Simulation summary

When NiPd3Zn4 (I4/mmm) is calculated with r²SCAN, the Ni 3d partial density of states at the Fermi level per eV per Ni atom is 0.55, the Pd 4d partial density of states at the Fermi level per eV per Pd atom is 0.18 and the Zn 3d partial density of states at the Fermi level per eV per Zn atom is 0.007. We ran r²SCAN on LaMgZnGa2 (I-4m2) and found that its Vzz at the La nucleus is 8.31 ×10²¹ V/m², its La quadrupolar asymmetry parameter ηQ is 0.00, its magnitude of the La quadrupole coupling constant is 41.4 MHz, its highest-frequency La NQR line is 8.87 MHz, its Vzz at the Mg nucleus is -1.16 ×10²¹ V/m² and its Mg quadrupolar asymmetry parameter ηQ is 0.00. When Fr₂Pd₃Te₄ (Fmmm) is calculated with r2SCAN+rVV10, the splitting of the top two valence bands is 0.44 eV. When Ca₃AgAl₃Ge₂ (P6̄2m) is calculated with r²SCAN (remark: metallic, and in good metals electrons carry most of the heat), the Pugh's ratio B/G is 1.22, the speed of sound (longitudinal) is 5.78 km/s, the shear sound velocity is 3.61 km/s, the average elastic wave velocity vm is 3.98 km/s, the ΘD is 430 K and the amorphous limit of the lattice thermal conductivity is 0.95 W m-1 K-1. We ran r2SCAN+rVV10 on Ba₂Cu₂ThTe₅ (C2/m) and found that its minimum copper–tellurium bond distance d_min is 2.61 Å, its minimum thorium–tellurium bond distance d_min is 3.10 Å and its minimum barium–tellurium bond distance d_min is 3.39 Å. When Y3AlVS7 (P63) is calculated with r²SCAN, the Vzz at the Y nucleus is -5.92 ×10²¹ V/m², the Y quadrupolar asymmetry parameter ηQ is 0.14, the Vzz at the Al nucleus is -0.21 ×10²¹ V/m², the Al quadrupolar asymmetry parameter ηQ is 0.00, the magnitude of the Al quadrupole coupling constant is 0.758 MHz and the highest-frequency Al NQR line is 0.227 MHz. When Rb₂PrGdO₄ (P3̄m1) is calculated with r²SCAN, the splitting between the top valence band and the next same-spin band is 0.01 eV. When La₂NiRhBi₄ (P4̄m2) is calculated with r2SCAN+rVV10, the barycentre of the filled part of the Rh 4d band referenced to the Fermi energy is -2.33 eV, the bismuth 6s occupation number per atom is 1.7, the barycentre of the filled part of the Bi 6s band referenced to the Fermi energy is -11.04 eV, the bismuth 6p occupation number per atom is 3.3 and the barycentre of the filled part of the Bi 6p band referenced to the Fermi energy is -2.78 eV. When RbNp₂F₈ (C2/m) is calculated with r2SCAN+U, the magnitude of ms(Np) with SOC is 2.93 Bohr magnetons. We ran r²SCAN on Fe₇Al₁₂ (P1̄) and found that its total magnetic moment per atom is 0.00 μB/atom. When Y3CoGa (C2/m) is calculated with r²SCAN, the smallest cobalt–cobalt separation d_min is 2.25 Å, the smallest gallium–gallium separation d_min is 2.58 Å and the minimum yttrium–cobalt bond distance d_min is 2.77 Å. When Heusler Co2FeIn (Fm-3m) is calculated with r²SCAN, the total magnetic moment per atom is 1.38 μB/atom. When Bi₂GaTaO₇ (Imma) is calculated with r²SCAN, the Pugh's ratio B/G is 2.43, the speed of sound (longitudinal) is 5.55 km/s, the shear sound velocity is 2.86 km/s, the average elastic wave velocity vm is 3.20 km/s, the ΘD is 407 K and the amorphous limit of the lattice thermal conductivity is 1.1 W m-1 K-1. When Ni₃C (P6₃22) is calculated with r²SCAN, the ε″ (interband, 3 eV) is 14 and the ε″ (interband, 5 eV) is 7.7. When YbPdSn₂ (Cmcm) is calculated with r²SCAN, the Vzz at the Pd nucleus is -1.74 ×10²¹ V/m², the Pd quadrupolar asymmetry parameter ηQ is 0.77, the magnitude of the Pd quadrupole coupling constant is 27.8 MHz, the highest-frequency Pd NQR line is 7.63 MHz, the Vzz at the Sn nucleus is 13.9 ×10²¹ V/m² and the Sn quadrupolar asymmetry parameter ηQ is 0.60. When CaHfSe3 (P63/mmc) is calculated with r2SCAN+rVV10, the real permittivity ε′ at 633 nm is 10 and the imaginary part of the dielectric function at 633 nm is 3.4.